Computed values

| Crystal | Space group | Case | Functional | Remark | Result |
|---|---|---|---|---|---|
| a-SiO$_2$ with an OH site density of 4.1 sites/nm² | - | TiCl4 adsorbed on a full inhibitor layer of bis(dimethylamino)dimethylsilane (bound by SiMe2(NMe2)2 + H* → SiC4H12N* + C2H7N; 2.1 per nm²), less one molecule per cell,, 1.45 nm² cell | r2SCAN+rVV10 | not checked against measurements; one patch of a glass that a learned potential made; the reference layer relaxed to a lower form; the slab has a lower form | energy change on adsorption of the intact molecule (negative if bound) -0.55 eV |
| one Al atom adsorbed on 4% biaxially tensile-strained free-standing pristine graphene | - | where it lands | r2SCAN+rVV10 | the spin state depends on the k-mesh | m$_{Hirshfeld}$(Al) 0.00 Bohr magnetons; total magnetic moment 0 Bohr magnetons |
| Mg-substituted wurtzite Al$_{0.75}$Sc$_{0.25}$N, 18.8% on cation sites, with 6.25% of N sites vacant to compensate | - | stress-free, one quasi-random Al27Sc12Mg9N45 cell | r2SCAN | the same calculation in r2SCAN+rVV10 missed its lab check | high-frequency dielectric constant perpendicular to the c axis 4.93; optical dielectric constant along the c-axis 5.36 |
| TiN | Fm-3m | (113) surface, unreconstructed, vicinal to N-ended (111), second lowest-energy edge termination in PBEsol at midway chemical potentials, whose least coordinated atom is Ti with 3 neighbours, with 1.3 fewer N atoms per period than the crystal and its terraces would have | RPBE on rescaled PBEsol geometries | not checked against measurements | E$_{surf}$ (chemical potentials midway between the pure elements' limits) 2.29 J/m2 |